Simulation summary

Crystal	Symmetry	System	Functional	Remark	Result
Sn$_{3}$RhIr$_{2}$Mg$_{3}$	P$\bar{6}$2m	neutral Ir monovacancy, 27-atom cell	MS-PBEl	-	mean density of states in a window of roughly ±0.4 eV centred on E$_{F}$ 0.439 states/eV per atom
Ta$_{5}$Ti	P2$_{1}$/m	substitutional W on the Ti site, 1 in 4	OFR2	-	mean density of states in a window of roughly ±0.4 eV centred on E$_{F}$ 1.372 states/eV per atom
L12-ordered CuAu$_{3}$	-	substitutional Hf on the Au site, 3.7% Hf	r2SCAN+D3(BJ)-ATM	-	mean density of states in a window of roughly ±0.4 eV centred on E$_{F}$ 0.299 states/eV per atom
Sn$_{3}$AlIr$_{4}$La$_{2}$	P$\bar{4}$m2	neutral Sn monovacancy (5-fold site), 30-atom cell	PBEsol	-	mean density of states in a window of roughly ±0.4 eV centred on E$_{F}$ 0.713 states/eV per atom
Al$_{6}$IrLa	P4/mmm	neutral Ir antisite on the La site, 32-atom cell	r2SCAN	-	mean density of states in a window of roughly ±0.4 eV centred on E$_{F}$ 0.417 states/eV per atom
CaCu2O3	Pmmn	La substituting for Ca, 1 in 8	HSE06	-	mean density of states in a window of roughly ±0.4 eV centred on E$_{F}$ 0.220 states/eV per atom
Ni3Ti-type Pd$_{3}$Ti	-	substitutional Fe on the Ti site (site 2 of 2), 1 in 12	r2SCAN+rVV10	-	mean density of states in a window of roughly ±0.4 eV centred on E$_{F}$ 0.315 states/eV per atom; spin polarization near the Fermi level -14.76 %; total magnetic moment per cell 4.501 μ_B; highest spin moment of any atom 3.621 μ_B
GaZr$_{3}$C$_{2}$	P6$_{3}$/mmc	neutral Zr self-interstitial, 36-atom cell	HSE06	-	mean density of states in a window of roughly ±0.4 eV centred on E$_{F}$ 0.186 states/eV per atom
Ta$_{3}$HfC$_{4}$	Cmmm	neutral Hf monovacancy, 32-atom cell	PBEsol	-	mean density of states in a window of roughly ±0.4 eV centred on E$_{F}$ 0.258 states/eV per atom
Ti$_{2}$CSi	P6$_{3}$/mmc	-	SCAN	-	mean density of states in a window of roughly ±0.4 eV centred on E$_{F}$ 0.374 states/eV per atom
NbMoSe4	R3m	neutral Nb interstitial, 24-atom cell	rev-vdW-DF2	doubtful: the average over energy may be far from the value at the Fermi level itself, and can even change the other way	mean density of states in a window of roughly ±0.4 eV centred on E$_{F}$ 0.443 states/eV per atom
corundum-type titanium(III) oxide	-	substitutional Cu on the Ti site, 1 in 16	GFN1-xTB (tight binding)	-	mean density of states in a window of roughly ±0.4 eV centred on E$_{F}$ 1.434 states/eV per atom
Mo$_{2}$TiSe$_{6}$	P3m1	substitutional Sb on the Se site (site 6 of 6), 1 in 24	HSE06	-	mean density of states in a window of roughly ±0.4 eV centred on E$_{F}$ 0.220 states/eV per atom
Sn$_{4}$V$_{6}$Zr	C2/m	neutral Sn monovacancy (12-fold site), 33-atom cell	HSE03	-	mean density of states in a window of roughly ±0.4 eV centred on E$_{F}$ 0.456 states/eV per atom
Ta2NbSi2	P4/mbm	-	PBEsol	-	mean density of states in a window of roughly ±0.4 eV centred on E$_{F}$ 0.559 states/eV per atom
TiAl3-type InPd$_{3}$	I4/mmm	substitutional Al on the In site, 1 in 8	BEEF-vdW	-	mean density of states in a window of roughly ±0.4 eV centred on E$_{F}$ 0.511 states/eV per atom